Calculated properties

According to r²SCAN, Sn$_4$PdRh$_3$Ca$_2$ in P$\bar{4}$m2 has a nearest neighbours (Rh–Sn) of 2.57 Å, a nearest neighbours (Pd–Sn) of 2.63 Å and a nearest neighbours (Ca–Sn) of 3.43 Å. At the r²SCAN level, SnAg$_4$Mg in C2/m shows a nearest neighbours (Mg–Ag) of 2.89 Å, a nearest neighbours (Ag–Ag) of 2.91 Å and a nearest neighbours (Ag–Sn) of 2.93 Å. At the r2SCAN+U+rVV10 level, UCoI$_6$ in P$\bar{1}$ shows a nearest neighbours (Co–I) of 2.82 Å and a nearest neighbours (U–I) of 2.99 Å. According to r²SCAN, Ca3EuZr4O12 in Pm has a nearest neighbours (Zr–O) of 2.09 Å, a nearest neighbours (Ca–O) of 2.33 Å and a nearest neighbours (Eu–O) of 2.44 Å. According to r2SCAN+rVV10, C6H4BF3N2Se in P-1 has a nearest neighbours (C–H) of 1.08 Å, a nearest neighbours (C–N) of 1.33 Å, a nearest neighbours (B–F) of 1.38 Å and a nearest neighbours (N–Se) of 1.77 Å. At the r²SCAN level, Remeika phase Sn$_{13}$Rh$_4$Nd$_3$ shows a nearest neighbours (Rh–Sn) of 2.67 Å, a nearest neighbours (Sn–Sn) of 2.99 Å and a nearest neighbours (Nd–Sn) of 3.42 Å. At the r²SCAN level, Al$_2$GaFeLa in P4/mmm shows a nearest neighbours (Fe–Al) of 2.29 Å, a nearest neighbours (Fe–Ga) of 2.31 Å and a nearest neighbours (La–Ga) of 3.24 Å. According to r²SCAN, Bi$_4$Ti$_4$Hf in I4/m has a nearest neighbours (Ti–Bi) of 2.88 Å and a nearest neighbours (Hf–Ti) of 3.06 Å. At the r²SCAN level, Bi$_2$AgSe$_3$F in P2$_1$/m shows a nearest neighbours (Bi–F) of 2.38 Å, a nearest neighbours (Ag–Se) of 2.84 Å and a nearest neighbours (Bi–Se) of 2.88 Å. At the r²SCAN level, Al$_9$Ga$_3$SrO$_{19}$ in P6$_3$/mmc shows a nearest neighbours (Ga–O) of 1.81 Å, a nearest neighbours (Al–O) of 1.82 Å and a nearest neighbours (Sr–O) of 2.76 Å. According to r²SCAN, Zn$_5$AgMg$_6$ in Cmmm has a nearest neighbours (Mg–Zn) of 2.82 Å and a nearest neighbours (Mg–Ag) of 2.84 Å. According to r²SCAN, In$_4$AuCa in Pmma has a nearest neighbours (Au–In) of 2.82 Å, a nearest neighbours (Ca–Au) of 2.98 Å and a nearest neighbours (In–In) of 3.04 Å. At the r²SCAN level, AlNb$_2$Ti$_6$ in C2/m shows a nearest neighbours (Ti–Al) of 2.82 Å and a nearest neighbours (Ti–Nb) of 2.82 Å. At the r²SCAN level, Ir$_2$RuFe in Pmmm shows a nearest neighbours (Ir–Ir) of 2.65 Å, a nearest neighbours (Fe–Ir) of 2.66 Å and a nearest neighbours (Ru–Ir) of 2.68 Å. At the r²SCAN level, CaAu2F8 in Pnnm shows a nearest neighbours (Au–F) of 1.93 Å and a nearest neighbours (Ca–F) of 2.29 Å. At the r²SCAN level, CuNiY$_2$ in P2$_1$/m shows a nearest neighbours (Ni–Cu) of 2.61 Å, a nearest neighbours (Y–Cu) of 2.82 Å and a nearest neighbours (Y–Ni) of 2.82 Å.